DFT results

Formula & Theory & Shortest interfacial Rh–Al bond, adsorbate Rh to surface Al [Å] & Shortest rhodium-rhodium bond from adsorbate to surface [Å] & Rh–F bond length in the adsorbate [Å] \\
\hline
RhF adsorbed on the Al/Rh termination of RhAl(110) & rev-vdW-DF2 & 2.34 & 2.70 & 1.89 \\